Computed values

low-density amorphous structure of InGaZnO4 at 5.24 grams per cubic centimetre, O atom (bonded to 1 In and 2 Ga; 2.81 Å from the defect) at interstitial H (charge -1; as H on metal; nearest metals Ga at 1.6 Å, Zn at 3.1 Å, Zn at 3.2 Å, Ga at 3.2 Å and Zn at 3.3 Å) / DFT-r2SCAN (remark: such values missed their lab check; a learned potential made the glass; usually not the lowest form at this charge) / quadrupole coupling C_Q of ¹⁷O 4.85 MHz / field-gradient asymmetry η 0.09
amorphous In-Ga-Zn oxide (In:Ga:Zn = 2:1:2), O atom (bonded to 2 In and 2 Ga at 1.92 to 2.44 Å), defect-free, quenched sample 1 / HSE06 on r²SCAN geometries (remark: such values missed their lab check; a learned potential made the glass) / quadrupole coupling C_Q of ¹⁷O 2.69 MHz